{"compound": "anatase TiO2 with 1 Sr for Ti and 2 F for O in 16 formula units", "system": "lowest arrangement found, stress-free, space group P-4m2", "method": "PBEsol", "remark": "not checked against measurements", "lowest zone-centre optical mode frequency (48-atom cell, LO–TO splitting neglected) [cm⁻¹]": 62, "ω_max(Γ) (optical modes, 48-atom cell, no LO-TO splitting) [cm⁻¹]": 832}
{"compound": "Ruddlesden-Popper-type Sr2TiO4 in which Sr is partly replaced by La and Na (2 and 2, respectively, per 4 formula units)", "system": "lowest arrangement found, stress-free, space group Cmm2", "method": "PBEsol", "remark": "not checked against measurements", "lowest zone-centre optical mode frequency (28-atom cell, LO–TO splitting neglected) [cm⁻¹]": 68, "ω_max(Γ) (optical modes, 28-atom cell, no LO-TO splitting) [cm⁻¹]": 833}
{"compound": "rutile-phase TiO2 in which, per 16 formula units, N occupies 2 of the O sites and 1 O site is left empty", "system": "space group Cm, lowest-energy configuration sampled, fully relaxed at zero pressure", "method": "PBEsol", "remark": "not checked against measurements", "lowest zone-centre optical mode frequency (47-atom cell, LO–TO splitting neglected) [cm⁻¹]": 54, "ω_max(Γ) (optical modes, 47-atom cell, no LO-TO splitting) [cm⁻¹]": 933}
{"compound": "anatase TiO2 with 1 Dy for Ti and 1 F for O in 8 formula units", "system": "lowest arrangement found, stress-free, space group Cm", "method": "PBEsol", "remark": "not checked against measurements; the anatase cell is probably only metastable", "lowest zone-centre optical mode frequency (24-atom cell, LO–TO splitting neglected) [cm⁻¹]": 36, "ω_max(Γ) (optical modes, 24-atom cell, no LO-TO splitting) [cm⁻¹]": 812}
{"compound": "periodically repeated stack of (100)-oriented TiO2 and ZrO2 layers on a common anatase lattice", "system": "period: 2 + 1 cation planes, stress: zero, space group: C2/m", "method": "PBEsol", "remark": "not checked against measurements", "lowest zone-centre optical mode frequency (36-atom cell, LO–TO splitting neglected) [cm⁻¹]": 60, "ω_max(Γ) (optical modes, 36-atom cell, no LO-TO splitting) [cm⁻¹]": 845}
{"compound": "perovskite cell of 4 SrTiO3 units with 3 of its strontium atoms replaced by barium", "system": "lowest arrangement found, (001) film at +1% biaxial strain, space group Pmm2", "method": "PBEsol", "remark": "not checked against measurements; for one orientation of the dopants", "lowest zone-centre optical mode frequency (20-atom cell, LO–TO splitting neglected) [cm⁻¹]": 77, "ω_max(Γ) (optical modes, 20-atom cell, no LO-TO splitting) [cm⁻¹]": 779}
{"compound": "SrZrO3 in its perovskite form", "system": "orthorhombic Pnma crystal, free of mechanical stress", "method": "PBEsol", "remark": "not checked against measurements", "lowest zone-centre optical mode frequency (20-atom cell, LO–TO splitting neglected) [cm⁻¹]": 93, "ω_max(Γ) (optical modes, 20-atom cell, no LO-TO splitting) [cm⁻¹]": 776}
{"compound": "magnesium-doped TiO2 anatase with interstitial hydrogen (1 Mg in place of Ti and 2 H_int in 8 formula units)", "system": "energetically preferred among sampled configurations, mechanically free, P1 structure", "method": "PBEsol", "remark": "not checked against measurements", "lowest zone-centre optical mode frequency (26-atom cell, LO–TO splitting neglected) [cm⁻¹]": 80, "ω_max(Γ) (optical modes, 26-atom cell, no LO-TO splitting) [cm⁻¹]": 2985}
{"compound": "anatase cell of 8 TiO2 units with 1 of its titanium atoms replaced by hafnium", "system": "(001)-oriented film under -2% biaxial strain, space group P-42m", "method": "PBEsol", "remark": "not checked against measurements; its symmetry isn't settled", "lowest zone-centre optical mode frequency (24-atom cell, LO–TO splitting neglected) [cm⁻¹]": 14, "ω_max(Γ) (optical modes, 24-atom cell, no LO-TO splitting) [cm⁻¹]": 874}
{"compound": "rutile TiO2", "system": "(110) film strained 25% of the way to the lattice of RhO2, space group Ima2", "method": "PBEsol", "remark": "not checked against measurements; its symmetry isn't settled; a negative frequency is imaginary", "lowest zone-centre optical mode frequency (24-atom cell, LO–TO splitting neglected) [cm⁻¹]": -14, "ω_max(Γ) (optical modes, 24-atom cell, no LO-TO splitting) [cm⁻¹]": 796}
{"compound": "rock-salt MgO", "system": "(001) film at -1% biaxial strain, space group I4/mmm", "method": "PBEsol", "remark": "not checked against measurements", "lowest zone-centre optical mode frequency (16-atom cell, LO–TO splitting neglected) [cm⁻¹]": 272, "ω_max(Γ) (optical modes, 16-atom cell, no LO-TO splitting) [cm⁻¹]": 570}
{"compound": "a (110) superlattice of perovskite SrTiO3 and LaAlO3", "system": "1 and 1 cation planes in turn, stress-free, space group Pmma", "method": "PBEsol", "remark": "not checked against measurements; its symmetry isn't settled", "lowest zone-centre optical mode frequency (40-atom cell, LO–TO splitting neglected) [cm⁻¹]": 20, "ω_max(Γ) (optical modes, 40-atom cell, no LO-TO splitting) [cm⁻¹]": 806}
{"compound": "rutile-phase TiO2 containing 1 Al in place of Ti and 1 F in place of O per 8 formula units", "system": "film orientation: (101), in-plane lattice: clamped to MoO2, space group: P1, configuration: lowest in energy found", "method": "PBEsol", "remark": "not checked against measurements; for one orientation of the dopants", "lowest zone-centre optical mode frequency (24-atom cell, LO–TO splitting neglected) [cm⁻¹]": 56, "ω_max(Γ) (optical modes, 24-atom cell, no LO-TO splitting) [cm⁻¹]": 783}
{"compound": "rutile TiO2 with 1 Ti replaced by Al and 1 by Ta in a supercell of 8 formula units", "system": "most stable configuration found, (001)-oriented film, +2% in-plane biaxial strain, Cm symmetry", "method": "PBEsol", "remark": "not checked against measurements", "lowest zone-centre optical mode frequency (24-atom cell, LO–TO splitting neglected) [cm⁻¹]": 22, "ω_max(Γ) (optical modes, 24-atom cell, no LO-TO splitting) [cm⁻¹]": 810}
{"compound": "Ruddlesden-Popper phase Ba3Ti2O7", "system": "(001) film at 0% biaxial strain, space group Fmm2", "method": "PBEsol", "remark": "not checked against measurements", "lowest zone-centre optical mode frequency (24-atom cell, LO–TO splitting neglected) [cm⁻¹]": 76, "ω_max(Γ) (optical modes, 24-atom cell, no LO-TO splitting) [cm⁻¹]": 741}
{"compound": "perovskite cell of 4 SrTiO3 units with 1 of its strontium atoms replaced by barium", "system": "(001) film clamped to the lattice of SrRuO3, space group Pm", "method": "PBEsol", "remark": "not checked against measurements; for one orientation of the dopants", "lowest zone-centre optical mode frequency (20-atom cell, LO–TO splitting neglected) [cm⁻¹]": 34, "ω_max(Γ) (optical modes, 20-atom cell, no LO-TO splitting) [cm⁻¹]": 817}
{"compound": "Ruddlesden-Popper Sr3Ti2O7 with 2 Zr for Ti in 2 formula units", "system": "lowest arrangement found, stress-free, space group P21", "method": "PBEsol", "remark": "not checked against measurements", "lowest zone-centre optical mode frequency (24-atom cell, LO–TO splitting neglected) [cm⁻¹]": 29, "ω_max(Γ) (optical modes, 24-atom cell, no LO-TO splitting) [cm⁻¹]": 800}
{"compound": "Al-substituted rutile TiO2 with interstitial hydrogen (8-f.u. supercell, 1 Al_Ti, 1 H_i)", "system": "film orientation: (110), biaxial strain: 0%, space group: P1, configuration: lowest in energy found", "method": "PBEsol", "remark": "not checked against measurements", "lowest zone-centre optical mode frequency (25-atom cell, LO–TO splitting neglected) [cm⁻¹]": 68, "ω_max(Γ) (optical modes, 25-atom cell, no LO-TO splitting) [cm⁻¹]": 3246}
{"compound": "perovskite cell of 4 SrTiO3 units with 1 of its titanium atoms replaced by zirconium", "system": "coherently strained (111) film, biaxial ε∥ = 0%, P1 symmetry", "method": "PBEsol", "remark": "not checked against measurements; for one orientation of the dopants", "lowest zone-centre optical mode frequency (20-atom cell, LO–TO splitting neglected) [cm⁻¹]": 40, "ω_max(Γ) (optical modes, 20-atom cell, no LO-TO splitting) [cm⁻¹]": 816}
{"compound": "anatase TiO2", "system": "(001) film clamped to the lattice of SrRuO3, space group P41212", "method": "PBEsol", "remark": "not checked against measurements", "lowest zone-centre optical mode frequency (24-atom cell, LO–TO splitting neglected) [cm⁻¹]": 58, "ω_max(Γ) (optical modes, 24-atom cell, no LO-TO splitting) [cm⁻¹]": 756}
{"compound": "perovskite CaTiO3 with 2 Y for Ti and 1 O vacancy in 8 formula units", "system": "lowest arrangement found, stress-free, space group P1", "method": "PBEsol", "remark": "not checked against measurements", "lowest zone-centre optical mode frequency (39-atom cell, LO–TO splitting neglected) [cm⁻¹]": 71, "ω_max(Γ) (optical modes, 39-atom cell, no LO-TO splitting) [cm⁻¹]": 784}
{"compound": "rutile TiO2 with 2 Al for Ti and 1 O vacancy in 8 formula units", "system": "lowest arrangement found, (101) film clamped to the lattice of RuO2, space group P1", "method": "PBEsol", "remark": "not checked against measurements", "lowest zone-centre optical mode frequency (23-atom cell, LO–TO splitting neglected) [cm⁻¹]": 92, "ω_max(Γ) (optical modes, 23-atom cell, no LO-TO splitting) [cm⁻¹]": 855}
{"compound": "anatase cell of 8 TiO2 units with 4 of its titanium atoms replaced by germanium", "system": "one SQS supercell relaxed to zero stress, P2221 symmetry", "method": "PBEsol", "remark": "not checked against measurements", "lowest zone-centre optical mode frequency (24-atom cell, LO–TO splitting neglected) [cm⁻¹]": 74, "ω_max(Γ) (optical modes, 24-atom cell, no LO-TO splitting) [cm⁻¹]": 812}
{"compound": "rutile TiO2 supercell (16 formula units) containing 1 oxygen vacancy and 2 Lu substituting for Ti", "system": "energetically preferred among sampled configurations, mechanically free, P1 structure", "method": "PBEsol", "remark": "not checked against measurements; the rutile cell can't hold a distortion that may lower it", "lowest zone-centre optical mode frequency (47-atom cell, LO–TO splitting neglected) [cm⁻¹]": 34, "ω_max(Γ) (optical modes, 47-atom cell, no LO-TO splitting) [cm⁻¹]": 830}
{"compound": "SrTiO3 in its perovskite form", "system": "(111) film coherently strained to CaRuO3, space group P-1", "method": "PBEsol", "remark": "not checked against measurements", "lowest zone-centre optical mode frequency (20-atom cell, LO–TO splitting neglected) [cm⁻¹]": 45, "ω_max(Γ) (optical modes, 20-atom cell, no LO-TO splitting) [cm⁻¹]": 846}
{"compound": "Be-substituted rocksalt MgO (4 Be_Mg per 16-f.u. cell)", "system": "one special quasirandom structure, (001) epitaxial film, biaxial misfit strain +1%, P1", "method": "PBEsol", "remark": "not checked against measurements", "lowest zone-centre optical mode frequency (32-atom cell, LO–TO splitting neglected) [cm⁻¹]": 162, "ω_max(Γ) (optical modes, 32-atom cell, no LO-TO splitting) [cm⁻¹]": 943}
{"compound": "CaHfO3 in its perovskite form", "system": "(111)-oriented film under +2% biaxial strain, space group P21/c", "method": "PBEsol", "remark": "not checked against measurements", "lowest zone-centre optical mode frequency (20-atom cell, LO–TO splitting neglected) [cm⁻¹]": 81, "ω_max(Γ) (optical modes, 20-atom cell, no LO-TO splitting) [cm⁻¹]": 777}
{"compound": "superlattice built from repeated rutile TiO2/SiO2 (100) bilayers", "system": "2 and 2 cation planes in turn, stress-free, space group Pmn21", "method": "PBEsol", "remark": "not checked against measurements", "lowest zone-centre optical mode frequency (24-atom cell, LO–TO splitting neglected) [cm⁻¹]": 123, "ω_max(Γ) (optical modes, 24-atom cell, no LO-TO splitting) [cm⁻¹]": 883}
{"compound": "rutile TiO2 with 2 Y for Ti and 1 O vacancy in 16 formula units", "system": "lowest arrangement found, stress-free, space group P1", "method": "PBEsol", "remark": "not checked against measurements; the rutile cell is partly reconstructed; the rutile cell can't hold a distortion that may lower it", "lowest zone-centre optical mode frequency (47-atom cell, LO–TO splitting neglected) [cm⁻¹]": 49, "ω_max(Γ) (optical modes, 47-atom cell, no LO-TO splitting) [cm⁻¹]": 830}
{"compound": "rutile TiO2 with 1 Ti replaced by Ga and 1 by Ta in a supercell of 16 formula units", "system": "lowest arrangement found, stress-free, space group Fmmm", "method": "PBEsol", "remark": "not checked against measurements; its symmetry isn't settled; a negative frequency is imaginary", "lowest zone-centre optical mode frequency (48-atom cell, LO–TO splitting neglected) [cm⁻¹]": -10, "ω_max(Γ) (optical modes, 48-atom cell, no LO-TO splitting) [cm⁻¹]": 814}
{"compound": "anatase polymorph of TiO2 with 2 Al and 2 Sb incorporated substitutionally at Ti sites for every 8 formula units", "system": "lowest-energy configuration found, relaxed to zero stress, space group C2/m", "method": "PBEsol", "remark": "not checked against measurements", "lowest zone-centre optical mode frequency (24-atom cell, LO–TO splitting neglected) [cm⁻¹]": 73, "ω_max(Γ) (optical modes, 24-atom cell, no LO-TO splitting) [cm⁻¹]": 834}
{"compound": "perovskite SrTiO3 supercell of 8 formula units with 2 Sr replaced by Gd and another 1 Sr removed", "system": "lowest-energy config. found, stress = 0, s.g. Pmm2", "method": "PBEsol", "remark": "not checked against measurements", "lowest zone-centre optical mode frequency (39-atom cell, LO–TO splitting neglected) [cm⁻¹]": 48, "ω_max(Γ) (optical modes, 39-atom cell, no LO-TO splitting) [cm⁻¹]": 820}